{"compound": "copper", "space_group": "#225", "system": "F randomly substituted for Cu, 12.0 per 100 lattice sites", "method": "DFT-PBEsol", "remark": "the lattice partly rebuilt itself on relaxing", "d_min(F–F) [angstrom]": 2.40, "shortest F–Cu distance [angstrom]": 1.94, "d_min(Cu–Cu) [angstrom]": 2.24}